First-principles data

- Be1 Br3 Tl1 [C2/m], (001) slab, 10.8 Å thin film: HISS+SOC calculated min. direct gap 4.819 eV
- MnAu2Ag6 [C2/m]: DFT (PBEsol) average DOS within approximately ±0.2 eV of the Fermi level 0.344 states/eV per atom, largest on-site spin moment 4.075 Bohr magnetons